{"compound": "ZnCoFeTi3", "space_group": "I4/mmm", "method": "PET-OMat-S (machine-learned potential)", "VRH shear modulus G [GPa]": 55.82, "E_VRH [GPa]": 147.6, "maximum zone-centre phonon frequency ω_max of the modelled cell [cm-1]": 312.0, "VRH Poisson's ratio": 0.322, "longitudinal sound velocity v_l (polycrystalline) [km/s]": 5.747, "polycrystalline shear wave velocity [km/s]": 2.943}